DFT results

a-CaMgSi2O6, reaction Ca-O + NH3 → Ca-NH2 + H-O of one molecule with one Ca-O bond, one representative 2.44 Å Ca–O bond, attacked Ca bonded to 5 O, leaving O bonded to 1 Si, 1 Mg and 2 Ca at 90°, 95° and 123° to the bond | PBE0-D3(BJ) on r²SCAN+rVV10 geometries (remark: barely checked against measurements; a learned potential made the glass; other bonds change too; probably about 0.2 eV too low, to judge by coupled cluster on molecules; the search is unsure in glasses with a metal; a higher saddle may lie on the way) | relative TS energy ΔETS (w.r.t. the gas-phase reactant and guest-free glass): 2.17 eV | activation energy Ea from the lowest-energy pre-reaction state at the bond: 1.89 eV
Al(CH3)2Cl(ads) → Al(CH3)Cl(ads) + CH3(ads) on Al3Ti(110) (Al termination, Br precoverage 8.6 nm⁻²), slab cell with a surface area of 1.4 nm² | optB88-vdW//rev-vdW-DF2 (remark: the same calculation in rev-vdW-DF2 missed its lab check on clean surfaces' barriers; the surface itself rearranges; the layer rearranges into a lower form than its reference; the layer has a lower arrangement that the search missed; counts from the reactant's rearranged layer; the top may be too high, as its layer is in a higher form than the reactant's; may include a further rebuilding of the surface; a lower path, on which other bonds change too, may exist; only an estimate, as no saddle converged) | forward barrier Ea,fwd, referenced to the adsorbed reactant: 4.74 eV